Simulation summary

## Sc3Al3SiN5 in Cm, middle pair
HSE results
calculated ε(lowest unoccupied) − ε(highest occupied): 0.000 eV

## monoclinic As3 Ge1 In1 Zn1(0 1 0) surface in Cm, 6.1 Å thin film
r2SCAN+D3(BJ)-ATM results
electron affinity: 4.72 eV